First-principles data

## tetragonal SrTa2Nb2O6 (P4/mmm, No. 123)
DFT (r2SCAN) results
volumetric mass density: 8.68 g cm⁻³
energy relative to competing phases: 37 meV per atom
E_coh: 6.99 eV/atom
Fermi-level density of states: 0.17 per eV per atom

## orthorhombic NiGaAlO4 (Imma, No. 74)
r2SCAN+U+rVV10 results
volumetric mass density: 5.42 g cm⁻³
energy relative to competing phases: -9 meV per atom

## monoclinic NaY2Mg2AsS4 (C2/m, No. 12)
DFT (r2SCAN) results
volumetric mass density: 3.54 g cm⁻³
energy relative to competing phases: 80 meV per atom
E_coh: 4.56 eV/atom

## rhombohedral GeSiSb (R-3m, No. 166)
r2SCAN+D4 results
volumetric mass density: 4.65 g cm⁻³

## rhombohedral Na2TiF6 (R3, No. 146)
DFT (r2SCAN) results
volumetric mass density: 2.66 g cm⁻³
energy relative to competing phases: 30 meV per atom
E_coh: 4.78 eV/atom
measured: Na2TiF6 (hexagonal, P-3m1): density = 2.78 g/cm³

## monoclinic Cs3Ag (P21/m, No. 11)
DFT (r2SCAN) results
volumetric mass density: 2.51 g cm⁻³
energy relative to competing phases: 33 meV per atom
E_coh: 1.20 eV/atom
Fermi-level density of states: 0.73 per eV per atom

## rhombohedral NaGa2As2 (R-3m, No. 166)
DFT (r2SCAN) results
volumetric mass density: 4.52 g cm⁻³
energy relative to competing phases: 51 meV per atom
E_coh: 2.93 eV/atom
Fermi-level density of states: 0.19 per eV per atom

## cinnabar-type HgSe (P3121, No. 152)
DFT (r2SCAN) results
volumetric mass density: 8.34 g cm⁻³
energy relative to competing phases: -155 meV per atom
E_coh: 1.76 eV/atom
measured: HgSe (F-43m): cohesive energy = 344 kJ/mol (heats of formation); HgSe (cubic, F-43m): density = 8.21 g/cm³ (298 K)

## chalcopyrite BeSnN2
r2SCAN+rVV10 results
volumetric mass density: 5.91 g cm⁻³
E_coh: 4.74 eV/atom

## orthorhombic Ni2FeO4 (Cmmm, No. 65)
DFT (r2SCAN) results
volumetric mass density: 5.69 g cm⁻³
energy relative to competing phases: 107 meV per atom
E_coh: 4.88 eV/atom

## senarmontite (Sb2O3)
r2SCAN+rVV10 results
volumetric mass density: 5.67 g cm⁻³
energy relative to competing phases: -32 meV per atom
E_coh: 4.27 eV/atom
measured: density = 5.5 g/cm³ (senarmontite, 298 K); Sb2O3 (phase not stated): cohesive energy = 4.14 eV per atom (heats of formation)

## monoclinic Be2PO3N (P21/m, No. 11)
DFT (r2SCAN) results
volumetric mass density: 3.00 g cm⁻³
energy relative to competing phases: 61 meV per atom
E_coh: 5.73 eV/atom

## InGaSeS2 (Cmc21)
r2SCAN+rVV10 results
volumetric mass density: 4.66 g cm⁻³
energy relative to competing phases: -7 meV per atom
E_coh: 3.66 eV/atom

## rhombohedral NaNbO3 (R3c, No. 161)
DFT-PBEsol results
volumetric mass density: 4.56 g cm⁻³
energy relative to competing phases: -45 meV per atom
measured: NaNbO3 (lueshite, Pbcm): density = 4.44 g/cm³

## Sc3BN (R-3m)
DFT-PBEsol results
volumetric mass density: 3.62 g cm⁻³
energy relative to competing phases: 24 meV per atom
Fermi-level density of states: 0.70 per eV per atom

## orthorhombic KSnS2Cl (Pnma, No. 62)
DFT (r2SCAN) results
volumetric mass density: 3.42 g cm⁻³
energy relative to competing phases: 39 meV per atom
E_coh: 3.41 eV/atom